Computed values

ScAg3(1 0 1) (space group I4/mmm, tetragonal) was studied in DFT-r2SCAN, where its electron work function equals 4.18 eV.
Within DFT-PBEsol, Ta2IrAl3(10-10) (space group P6_3/mmc, hexagonal) is found to have an electron work function of 4.04 eV.
UW4C4(1 2 0) (space group I4/m, tetragonal) was studied in DFT-r2SCAN, where its electron work function equals 3.98 eV.
Zr8Tc(1 1 -3) (space group C2/m, monoclinic) was studied in DFT-r2SCAN, where its electron work function equals 3.89 eV.